First-principles data

compound  symmetry  functional  high-frequency dielectric constant ε∞ (r2SCAN)  experiment
CuAlSi2As4  I-4  r2SCAN  12.01  -
Ag3Ir5S9  R-3  r2SCAN  12.99  -
RbBaP  Pbcn  r2SCAN  6.21  -
YGeAsO6  P312  r2SCAN  3.65  -
Hf2O3Se  P2_1  r2SCAN  5.92  -
AlF3  Fd-3m  r2SCAN  1.69  -
neodymium indate (NdInO3)  P6_3cm  r2SCAN  4.17  -
NaSrP  P-62m  r2SCAN  6.71  -
CuZn2GaS4  P222_1  r2SCAN  6.29  -
Tl2TeO6  P321  r2SCAN  5.97  -
SrHfV2WO11  Cc  r2SCAN  4.04  -
AlNb3O6  P6_322  r2SCAN  8.88  -
HgSnF6  R-3  r2SCAN  2.45  -
Sn3P4  P-43m  r2SCAN  12.29  -
copper aluminum ditelluride (CuAlTe2)  Pmc2_1  r2SCAN  8.33  -
HgGeF6  R-3  r2SCAN  2.48  -
GeSi2O6  P3_2  r2SCAN  2.55  -
Cs5SnP3  P21/c  r2SCAN  6.08  -
LiNbO3  Pna21  r2SCAN  5.02  LiNbO3 (R3c): electronic permittivity = 4.5 (single crystal, at 1060 nm, square of refractive index at 1.06 um)
lutetium oxyselenide (Lu2O2Se)  P-3m1  r2SCAN  5.27  -
SrWSiN4  P1  r2SCAN  4.93  -
Y2Ti3O9  P212121  r2SCAN  5.30  -
Al2Si5C5N2  R3m  r2SCAN  5.88  -
Ba7Cd2Zn4Hf4O21  I-4m2  r2SCAN  4.00  -